DFT results

At the EAM (force field) level, Cu3Au-type PtCu$_{3}$ shows a Voigt–Reuss–Hill shear modulus of 51.70 GPa, an isotropic Young's modulus in the Voigt–Reuss–Hill (VRH) scheme of 140.3 GPa, a stiffness matrix element C11 of 196.4 GPa, a stiffness matrix element C12 of 146.4 GPa, a stiffness matrix element C44 of 83.78 GPa and a ν$_{H}$ of 0.357.
At the GGA-PBEsol level, CdZnTe2 (R3m) shows a Voigt–Reuss–Hill shear modulus of 18.32 GPa, an isotropic Young's modulus in the Voigt–Reuss–Hill (VRH) scheme of 48.47 GPa, an energy difference ΔE with respect to the P3m1 phase of -4.63 meV/atom, a ν$_{H}$ of 0.323 and a longitudinal acoustic velocity (polycrystalline average) of 3.461 km/s.
According to r²SCAN, ScN (Fm$\bar{3}$m, no. 225) (in the InN lattice) has a Voigt–Reuss–Hill shear modulus of 123.9 GPa, an isotropic Young's modulus in the Voigt–Reuss–Hill (VRH) scheme of 285.7 GPa, a stiffness matrix element C11 of 247.4 GPa, a stiffness matrix element C12 of 81.93 GPa and a stiffness matrix element C44 of 162.4 GPa.
At the PET-MAD-S 1.6 (machine-learned potential) level, WMoSiN (Pmm2, no. 25) shows a Voigt–Reuss–Hill shear modulus of 118.4 GPa, an isotropic Young's modulus in the Voigt–Reuss–Hill (VRH) scheme of 306.7 GPa, a ν$_{H}$ of 0.296, a longitudinal acoustic velocity (polycrystalline average) of 6.243 km/s, a transverse wave speed c$_{T}$ in a polycrystalline solid of 3.362 km/s and an elastic Debye temperature θ$_{D}$ of 478.2 K.
At the PBE+D3(BJ) level, B3 AlP shows a Voigt–Reuss–Hill shear modulus of 47.01 GPa, an isotropic Young's modulus in the Voigt–Reuss–Hill (VRH) scheme of 119.2 GPa, a stiffness matrix element C11 of 127.5 GPa, a stiffness matrix element C12 of 64.63 GPa and a stiffness matrix element C44 of 61.53 GPa.
At the LDA level, SnSi$_{5}$ (P3m1, no. 156) shows a Voigt–Reuss–Hill shear modulus of 45.66 GPa, an isotropic Young's modulus in the Voigt–Reuss–Hill (VRH) scheme of 115.6 GPa, a stiffness matrix element C11 of 142.8 GPa, a stiffness matrix element C12 of 57.76 GPa, a stiffness matrix element C13 of 41.56 GPa and a stiffness matrix element C33 of 172.0 GPa.
According to SevenNet-0 (machine-learned potential), NbOS (Cmmm, no. 65) has a Voigt–Reuss–Hill shear modulus of 50.92 GPa and an isotropic Young's modulus in the Voigt–Reuss–Hill (VRH) scheme of 138.6 GPa.
According to SevenNet-l3i5 (machine-learned potential), Ca$_{3}$HgO$_{4}$ (P4/mmm, no. 123) has a Voigt–Reuss–Hill shear modulus of 54.95 GPa, an isotropic Young's modulus in the Voigt–Reuss–Hill (VRH) scheme of 140.1 GPa, a stiffness matrix element C11 of 180.4 GPa, a stiffness matrix element C12 of 64.66 GPa, a stiffness matrix element C13 of 65.69 GPa and a stiffness matrix element C33 of 182.4 GPa.
At the PW91 level, rock-salt InN (Fm-3m) shows a Voigt–Reuss–Hill shear modulus of 94.80 GPa, an isotropic Young's modulus in the Voigt–Reuss–Hill (VRH) scheme of 237.5 GPa, a stiffness matrix element C11 of 249.9 GPa, a stiffness matrix element C12 of 115.3 GPa and a stiffness matrix element C44 of 119.2 GPa.
According to PET-OMat-S (machine-learned potential), Ga$_{4}$PAs$_{2}$Sb (Amm2, no. 38) has a Voigt–Reuss–Hill shear modulus of 36.09 GPa, an isotropic Young's modulus in the Voigt–Reuss–Hill (VRH) scheme of 89.35 GPa, a ν$_{H}$ of 0.238, an empirical Vickers hardness estimate of 5.449 GPa, a longitudinal acoustic velocity (polycrystalline average) of 4.624 km/s and a transverse wave speed c$_{T}$ in a polycrystalline solid of 2.712 km/s.
At the MACE-MPA-0 (machine-learned potential) level, CuZn3O4 (P3m1) shows a Voigt–Reuss–Hill shear modulus of 31.04 GPa, an isotropic Young's modulus in the Voigt–Reuss–Hill (VRH) scheme of 86.17 GPa, a stiffness matrix element C11 of 178.2 GPa, a stiffness matrix element C12 of 116.6 GPa, a stiffness matrix element C13 of 95.66 GPa and a stiffness matrix element C33 of 183.4 GPa.
According to MACE-MPA-0 (machine-learned potential), KScZr$_{2}$O$_{6}$ (Amm2, no. 38) has a Voigt–Reuss–Hill shear modulus of 30.78 GPa, an isotropic Young's modulus in the Voigt–Reuss–Hill (VRH) scheme of 85.11 GPa, a ν$_{H}$ of 0.383, a longitudinal acoustic velocity (polycrystalline average) of 6.303 km/s, a transverse wave speed c$_{T}$ in a polycrystalline solid of 2.747 km/s and an elastic Debye temperature θ$_{D}$ of 376.5 K.
At the PET-MAD-S 1.6 (machine-learned potential) level, Au$_{7}$In$_{3}$Sn$_{2}$Bi$_{3}$ (P3m1, no. 156) shows a Voigt–Reuss–Hill shear modulus of 3.36 GPa, an isotropic Young's modulus in the Voigt–Reuss–Hill (VRH) scheme of 9.89 GPa, a stiffness matrix element C11 of 74.61 GPa, a stiffness matrix element C12 of 69.09 GPa, a stiffness matrix element C13 of 59.52 GPa and a stiffness matrix element C33 of 64.11 GPa.
According to PET-MAD-S 1.6 (machine-learned potential), In$_{3}$Ga$_{2}$AlAs$_{6}$ (P3m1, no. 156) has a Voigt–Reuss–Hill shear modulus of 31.63 GPa, an isotropic Young's modulus in the Voigt–Reuss–Hill (VRH) scheme of 80.80 GPa, a stiffness matrix element C11 of 103.9 GPa, a stiffness matrix element C12 of 42.91 GPa, a stiffness matrix element C13 of 30.07 GPa and a stiffness matrix element C33 of 131.0 GPa.
At the PET-OMat-S (machine-learned potential) level, NaYSi2O6 (P4/mmm) (at 4 GPa) shows a Voigt–Reuss–Hill shear modulus of 150.6 GPa, an isotropic Young's modulus in the Voigt–Reuss–Hill (VRH) scheme of 373.5 GPa, a stiffness matrix element C11 of 385.6 GPa, a stiffness matrix element C12 of 152.8 GPa, a stiffness matrix element C13 of 180.3 GPa and a stiffness matrix element C33 of 356.9 GPa.
At the AM05 level, Mg$_{2}$ZrTiO$_{6}$ (P4/mmm, no. 123) shows a Voigt–Reuss–Hill shear modulus of 78.15 GPa, an isotropic Young's modulus in the Voigt–Reuss–Hill (VRH) scheme of 204.3 GPa, a stiffness matrix element C11 of 278.3 GPa, a stiffness matrix element C12 of 166.1 GPa and a stiffness matrix element C13 of 89.75 GPa.
At the PET-OMat-S (machine-learned potential) level, zincblende Si$_{0.5}$Ge$_{0.5}$ (F$\bar{4}$3m, no. 216) shows a Voigt–Reuss–Hill shear modulus of 53.24 GPa, an isotropic Young's modulus in the Voigt–Reuss–Hill (VRH) scheme of 128.3 GPa and an energy difference ΔE with respect to the P3m1 phase of -0.33 meV/atom.
According to PET-OMAD-S+D3(BJ) (machine-learned potential), In2Ga2Se3Te (Cm) has a Voigt–Reuss–Hill shear modulus of 19.70 GPa and an isotropic Young's modulus in the Voigt–Reuss–Hill (VRH) scheme of 50.06 GPa.
At the LDA level, PbSnC$_{2}$ (P$\bar{4}$m2, no. 115) shows a Voigt–Reuss–Hill shear modulus of 73.07 GPa, an isotropic Young's modulus in the Voigt–Reuss–Hill (VRH) scheme of 179.6 GPa, a stiffness matrix element C11 of 224.9 GPa, a stiffness matrix element C12 of 29.56 GPa, a stiffness matrix element C13 of 78.30 GPa and a stiffness matrix element C33 of 171.0 GPa.
At the SevenNet-0+D3(BJ) (machine-learned potential) level, GaLuO$_{3}$ (C2/m, no. 12) shows a Voigt–Reuss–Hill shear modulus of 53.55 GPa, an isotropic Young's modulus in the Voigt–Reuss–Hill (VRH) scheme of 141.8 GPa, a ν$_{H}$ of 0.324, a longitudinal acoustic velocity (polycrystalline average) of 5.224 km/s, a transverse wave speed c$_{T}$ in a polycrystalline solid of 2.668 km/s and an elastic Debye temperature θ$_{D}$ of 379.2 K.
According to r²SCAN, rhombohedral NaNbO$_{3}$ (R3c, no. 161) has a Voigt–Reuss–Hill shear modulus of 52.32 GPa, an isotropic Young's modulus in the Voigt–Reuss–Hill (VRH) scheme of 136.9 GPa, an energy difference ΔE with respect to the R$\bar{3}$ phase of -1.45 meV/atom, a ν$_{H}$ of 0.308 and a longitudinal acoustic velocity (polycrystalline average) of 6.440 km/s.
At the PET-OMat-S (machine-learned potential) level, TiTaC$_{2}$ (P4/mmm, no. 123) shows a Voigt–Reuss–Hill shear modulus of 187.1 GPa, an isotropic Young's modulus in the Voigt–Reuss–Hill (VRH) scheme of 459.3 GPa, a stiffness matrix element C11 of 524.1 GPa, a stiffness matrix element C12 of 192.9 GPa, a stiffness matrix element C13 of 123.5 GPa and a stiffness matrix element C33 of 601.2 GPa.
According to PET-OMAD-S (machine-learned potential), SnPb$_{2}$CGe$_{2}$ (I$\bar{4}$m2, no. 119) has a Voigt–Reuss–Hill shear modulus of 20.97 GPa, an isotropic Young's modulus in the Voigt–Reuss–Hill (VRH) scheme of 55.44 GPa, a stiffness matrix element C11 of 82.58 GPa, a stiffness matrix element C12 of 30.88 GPa, a stiffness matrix element C13 of 42.42 GPa and a stiffness matrix element C33 of 71.12 GPa.
According to PET-OMat-S (machine-learned potential), Co3IrSi4 (R3) has a Voigt–Reuss–Hill shear modulus of 96.26 GPa, an isotropic Young's modulus in the Voigt–Reuss–Hill (VRH) scheme of 252.1 GPa, a stiffness matrix element C11 of 343.0 GPa, a stiffness matrix element C12 of 156.9 GPa, a stiffness matrix element C13 of 147.3 GPa and a stiffness matrix element C33 of 396.4 GPa.
According to PET-OMat-S (machine-learned potential), BiRuO$_{3}$ (R3c, no. 161) has a Voigt–Reuss–Hill shear modulus of 53.99 GPa, an isotropic Young's modulus in the Voigt–Reuss–Hill (VRH) scheme of 144.0 GPa, a stiffness matrix element C11 of 267.1 GPa, a stiffness matrix element C12 of 173.2 GPa, a stiffness matrix element C13 of 103.0 GPa and a stiffness matrix element C33 of 138.0 GPa.
At the GGA-PBE level, In$_{2}$Ga$_{2}$AlSb$_{5}$ (Imm2, no. 44) (remark: doubtful) shows a Voigt–Reuss–Hill shear modulus of 23.52 GPa, an isotropic Young's modulus in the Voigt–Reuss–Hill (VRH) scheme of 59.44 GPa, a ν$_{H}$ of 0.264, an empirical Vickers hardness estimate of 3.552 GPa, a longitudinal acoustic velocity (polycrystalline average) of 3.779 km/s and a transverse wave speed c$_{T}$ in a polycrystalline solid of 2.142 km/s.
At the GGA-PBE level, ordered In$_{0.5}$Al$_{0.5}$Sb (P$\bar{4}$m2, no. 115) shows a Voigt–Reuss–Hill shear modulus of 24.09 GPa, an isotropic Young's modulus in the Voigt–Reuss–Hill (VRH) scheme of 60.94 GPa, a stiffness matrix element C11 of 80.18 GPa, a stiffness matrix element C12 of 18.08 GPa and a stiffness matrix element C13 of 31.82 GPa.
At the MACE-MPA-0 (machine-learned potential) level, InAlO$_{3}$ (R32, no. 155) shows a Voigt–Reuss–Hill shear modulus of 86.38 GPa, an isotropic Young's modulus in the Voigt–Reuss–Hill (VRH) scheme of 224.4 GPa, a stiffness matrix element C11 of 331.6 GPa, a stiffness matrix element C12 of 156.4 GPa, a stiffness matrix element C13 of 109.3 GPa and a stiffness matrix element C33 of 277.5 GPa.
At the MACE-MPA-0 (machine-learned potential) level, NbSi$_{3}$C$_{4}$ (P3m1, no. 156) shows a Voigt–Reuss–Hill shear modulus of 94.48 GPa, an isotropic Young's modulus in the Voigt–Reuss–Hill (VRH) scheme of 243.2 GPa, a stiffness matrix element C11 of 338.8 GPa, a stiffness matrix element C12 of 124.9 GPa, a stiffness matrix element C13 of 111.7 GPa and a stiffness matrix element C33 of 337.3 GPa.
At the SevenNet-0 (machine-learned potential) level, HfVO4 (Pc) shows a Voigt–Reuss–Hill shear modulus of 63.13 GPa, an isotropic Young's modulus in the Voigt–Reuss–Hill (VRH) scheme of 170.4 GPa, a ν$_{H}$ of 0.350, a longitudinal acoustic velocity (polycrystalline average) of 6.086 km/s, a transverse wave speed c$_{T}$ in a polycrystalline solid of 2.926 km/s and an elastic Debye temperature θ$_{D}$ of 440.2 K.
According to GGA-PBE, Ba$_{2}$SiN$_{2}$Cl$_{2}$ (C2/m, no. 12) (under an applied pressure of 2 GPa) has a Voigt–Reuss–Hill shear modulus of 11.73 GPa and an isotropic Young's modulus in the Voigt–Reuss–Hill (VRH) scheme of 32.05 GPa.
At the SevenNet-0 (machine-learned potential) level, TiRu2IrO8 (Pmmm) shows a Voigt–Reuss–Hill shear modulus of 63.16 GPa and an isotropic Young's modulus in the Voigt–Reuss–Hill (VRH) scheme of 173.8 GPa.